We ran DFT (PBEsol) on the (001) surface of Zr5Te4 (I4/m) (5.7 Å film) and found that its surface energy γ is 1.25 J/m².